DFT results

Formula  Space group  Case  Functional  Remark  Result
SrCu2Se2  P-3m1, trigonal  (11-20) surface, 4.1 Å thick layer  r2SCAN  -  calculated smallest direct gap 1.523 eV
ZrAuZn2  Fm-3m, cubic  -  r²SCAN+SOC  -  density of states within about 0.2 eV of the Fermi level 0.482 states/eV per atom; mean Fermi velocity 4.624 10⁵ m/s
CuC4N2H4Cl2  C2/m, monoclinic  2D sheet, layer count 1  HISS  doubtful  mean electron effective mass 4.29 m_e
TiAu9  C2/m  (010) surface, 6.0 Å film  PBEsol  -  density of states within about 0.2 eV of the Fermi level 0.546 states/eV per atom
gurimite (Ba3V2O8)  -  P_O defect (5-fold site), x_P = 3.12%  PBEsol  -  calculated gap between filled and empty levels 0.438 eV
MgLa3Ce3Sn  P-4m2, tetragonal  -  MS0  doubtful  formation energy -0.21 eV/atom
BeCdSe2  Pmn2_1, orthorhombic  Mg_Be defect, 1 of 8 replaced  r²SCAN-L  doubtful: it includes the strain energy of another functional's geometry  substitution energy -1.06 eV
Ta3NbN5  Cm, monoclinic  -  PBEsol  -  formation energy -1.29 eV/atom
CaLaNi4Ge2  P-6m2, hexagonal  (11-20) surface, 4.1 Å thick layer  HSEsol  doubtful: it includes the strain energy of another functional's geometry  surface energy 1.46 J/m2
CsCl-type PdIn  -  Au_Pd defect, 1 of 16 replaced  r²SCAN-L  -  density of states within about 0.4 eV of the Fermi level 0.335 states/eV per atom
alpha-ThSi2-type LaGe2  -  Si_Ge defect, 1 of 20 replaced  HSE06  -  substitution energy 0.14 eV
Ti4CrPd3  P4/mmm, tetragonal  V_Pd[0] defect (13-fold site), periodic cell with 32 atoms  r2SCAN  -  density of states within about 0.4 eV of the Fermi level 1.082 states/eV per atom
ordered Hf0.375Zr0.625N  R-3m, rhombohedral  -  r2SCAN  -  lattice constant a 6.444 Å; lattice constant c 15.87 Å
Ca2Pb2TeS3  I4/mmm, tetragonal  -  HSE06  -  volume 27.3 Å³/atom
BaNb2O6  Pbam, orthorhombic  (100) surface, 12.1 Å thick layer  HSEsol  -  ionization energy 6.86 eV
ScZr2Bi  Cmcm  (001) surface, 6.4 Å film  HSE06  -  density of states within about 0.2 eV of the Fermi level 0.620 states/eV per atom
SiWO5  C2/c, monoclinic  Fe_Si defect, 1 of 4 replaced  HSE06  -  calculated widest gap near the Fermi level 1.881 eV; calculated gap between filled and empty levels 1.881 eV; net spin moment of the cell 4 μB; largest spin moment on one atom 3.240 μB
Sc6S5  C2/m, monoclinic  (110) surface, 15.5 Å thick layer  PBEsol  -  surface energy 1.28 J/m2
RuIr3  R-3m, rhombohedral  (11-20) surface, 4.0 Å thick layer  LDA  -  density of states within about 0.2 eV of the Fermi level 1.183 states/eV per atom
Ti3VGe4Si4  C2, monoclinic  H_i[0] defect, periodic cell with 36 atoms  r2SCAN  -  largest shift of a host atom 0.151 Å
L12-ordered Fe3Pt  -  Nb_Pt defect, 1 of 8 replaced  PBEsol  -  substitution energy 0.64 eV
RuCoGaGe  F-43m, cubic  (110) surface, 10.4 Å thick layer  AM05  doubtful: it includes the strain energy of another functional's geometry  surface energy 1.42 J/m2
D019 WIr3  P6_3/mmc, hexagonal  Cd_W defect, 1 of 6 replaced  PBEsol  -  substitution energy 1.77 eV
PtAs  P-3m1, trigonal  Cu_Pt defect, 1 of 18 replaced  LDA  doubtful: it includes the strain energy of another functional's geometry  substitution energy 1.14 eV
La4BiAs2Se  P2/m  neutral As-on-Se antisite, 32-atom cell  OFR2  -  density of states within about 0.4 eV of the Fermi level 0.296 states/eV per atom
WSn3S4Se4  R3m  P substituting for S (next to 3 Sn), 1 in 8  LDA+SOC  doubtful: the average over energy may be far from the value at the Fermi level itself, and can even change the other way  density of states within about 0.4 eV of the Fermi level 0.429 states/eV per atom
Cu2InBi2Se2O4  I4/mmm  -  r²SCAN+rVV10  -  lattice constant a 3.801 Å; lattice constant c 24.59 Å
HfZrTiPtS8  P2/m  -  MS-PBEl  -  median energy of the optical transitions 3.358 eV
Y3PdAg2  P4/mmm, tetragonal  -  r2SCAN  -  lattice constant a 3.573 Å; lattice constant c 10.82 Å; density 7.081 g/cm³; mean distance to the nearest neighbour 3.084 Å; mean distance from Pd to its 8 nearest neighbours 3.047 Å
Mg2ScSn3  Cmmm, orthorhombic  (100) surface, 9.0 Å thick layer  r²SCAN+D3(BJ)-ATM  -  work function 3.89 eV
RbTlO  C2/m, monoclinic  (010) surface, 11.0 Å thick layer  HSE06  -  surface energy 0.24 J/m2
MoAgCl6  R-3, rhombohedral  -  PBEsol+SOC  -  density of states within about 0.4 eV of the Fermi level 0.500 states/eV per atom; largest spin moment on one atom 0.880 μB; largest orbital moment on one atom, in size 0.111 μB